DFT results

r2SCAN+rVV10 gives CaMg2P2 [P-3m1, trigonal] a heat of formation of -1.14 eV per atom.

HSE06 gives Ag3Al [P63/mmc, hexagonal] a heat of formation of -0.05 eV per atom.

r2SCAN predicts that Au2NaAg5 [Cmmm, orthorhombic] has a heat of formation of -0.09 eV per atom.

PET-OMAD-S (machine-learned potential) predicts that Hf2HgI2Br2 [C2/m, monoclinic] has a heat of formation of -0.91 eV per atom.

PBEsol predicts that K2HfTeO6 [Fm-3m, cubic] has a heat of formation of -2.20 eV per atom.

PBEsol predicts that ordered Ta1.5Nb0.5V3Al [R3m, rhombohedral] has a heat of formation of -0.14 eV per atom.

PET-MAD-S 1.6 (machine-learned potential) predicts that ordered RbCd0.5Zn0.5F3 [Fm-3m, cubic] has a heat of formation of -2.80 eV per atom.

MACE-MPA-0 (machine-learned potential) gives Cs2Ag2HfSe4 [C222] a heat of formation of -1.01 eV per atom.

HSE06 gives YZr2Al6 [P6/mmm, hexagonal] a heat of formation of -0.52 eV per atom.

AM05 gives V8Ir [I4/mmm] (remark: doubtful: it includes the strain energy of another functional's geometry) a heat of formation of -0.22 eV per atom.

r2SCAN+SOC predicts that AuAg2Sn2Sb [R-3m, rhombohedral] has a heat of formation of 0.24 eV per atom.

r2SCAN+rVV10 gives SrGeO2 [Pmmn] a heat of formation of -2.28 eV per atom.

vdW-DF3-opt1 predicts that Sc5N4 [R-3m] has a heat of formation of -2.00 eV per atom.

r2SCAN predicts that MgScCuTe3 [P21/m, monoclinic] has a heat of formation of -0.89 eV per atom.

HSE06 predicts that ordered CdS0.25Se0.25Te0.5 [I-42m, tetragonal] has a heat of formation of -0.66 eV per atom.

PBEsol predicts that La2Sc2Sn2N [I4/mmm, tetragonal] has a heat of formation of -1.18 eV per atom.

BLYP predicts that Ni2CuSn [I-4m2] has a heat of formation of 0.11 eV per atom.

BLYP predicts that MgSc2O4 [Fd-3m] has a heat of formation of -3.62 eV per atom.

HSE06 predicts that LiZnBiF6 [P3, trigonal] (remark: doubtful: it includes the strain energy of another functional's geometry) has a heat of formation of -2.54 eV per atom.

SOGGA predicts that SnPbGe10 [Cm] has a heat of formation of 0.10 eV per atom.

r2SCAN gives LaAu3B [Pm-3m, cubic] a heat of formation of -0.29 eV per atom.

r2SCAN+rVV10 predicts that Ge3ScGaTe6 [R3m, rhombohedral] has a heat of formation of -0.38 eV per atom.

r2SCAN predicts that Nb3W3Ge2Si [P-62m] has a heat of formation of -0.35 eV per atom.

LDA predicts that Ga7As6Bi [I-4m2, tetragonal] (remark: doubtful: it includes the strain energy of another functional's geometry) has a heat of formation of -0.25 eV per atom.